compound	system	method	remark	E_TS relative to isolated DB⁰ + H₂(g) + h⁺ at the Si₀.₇₅Ge₀.₂₅ VBM [eV]	E_FS relative to isolated DB⁰ + H₂(g) + h⁺ at the Si₀.₇₅Ge₀.₂₅ VBM [eV]
interfacial Si dangling bond with two Si and one Ge neighbours at SiO₂ on Si₀.₇₅Ge₀.₂₅(110) coherently strained to Si	0.8 Å into the Si0.75Ge0.25 from interface 2, total charge +1, reaction: Si-H + H in a bond of the channel → bare Si + H2	r2SCAN	one path at one site in one model; the same calculation in HSE06 missed its lab check	0.97	0.36